compound  system  theory  Wiberg bond order from Cr to the ligand's ring N  Wiberg bond order from Cr to hydroxide  lowest Wiberg bond order from Cr to water  highest Wiberg bond order from Cr to water
[Cr(C2H3N3)(OH)(H2O)4]²⁺(aq)  octahedral, quartet, ligand bound by 1 ring N, protonated at ring N; ligand, in any protonation state: 1,2,4-triazole  ωB97M-V/SMD//B3LYP-D4 with no outer waters  0.40  0.69  0.26  0.33